Compound & Case & Method & Remark & d(Ru–C) at the transition state for the bond being cleaved [Å] & TS imaginary mode frequency with a frozen slab (absolute value) [cm^-1] & net atomic Bader charges summed over the adsorbate in the transition state [e] & E_ZPE(TS) − E_ZPE(IS) [eV] \\
\hline
reaction Ru(C6H6)(chd)* → Ru(chd)* + C6H6* on Ru(10-15) precovered with 1.2 chd per nm² & 1.69 nm² cell, chd: 1,3-cyclohexadiene & rev-vdW-DF2 & DFT didn't follow the whole path & 2.38 & 209 & -0.50 & -0.02 \\